| formula | symmetry | case | theory | result |
|---|---|---|---|---|
| AgCl$_{6}$GeTl | No. 149 | - | hybrid DFT (HSE06) | wavenumber of the lowest-lying optical phonon at the Brillouin zone centre (negative if imaginary) 15.35 cm^-1 |
| Ca$_{4}$IrLa$_{4}$Ru | No. 139 | +0.5% isotropic strain within the (001) plane | r2SCAN+SOC | electronic DOS in a window of about ±0.2 eV centered on the Fermi energy 0.799 states/eV per atom |
| ordered Ga$_{0.625}$Al$_{0.375}$N | No. 156 | - | DFT (r2SCAN) | lattice parameter along the a axis 3.154 Å; c-axis length 20.46 Å; D$_{calc}$ 5.104 g/cm³; average nearest-neighbor distance 1.915 Å |
| CoAlRuCu | I4/mmm | - | optB86b-vdW | electronic DOS in a window of about ±0.4 eV centered on the Fermi energy 0.980 states/eV per atom; degree of spin polarisation around E$_{F}$ -27.63 %; max. atomic spin moment m$_{s}$ 1.246 μ_B |